Calculated properties

Ti2Ni-type Mg2Pd (r²SCAN geometry) was studied in r2SCAN + SOC + Boltzmann transport with a constant mean free path (remark: the same calculation in r2SCAN missed its lab check), where its apparent carrier conc. n_Hall at 295 K (from magnitude of avg. RH) equals 18.3 ×10²² cm⁻³ and its ratio of Hall mobility to mean free path (in nm) at 295 K equals 0.203 cm2/V·s.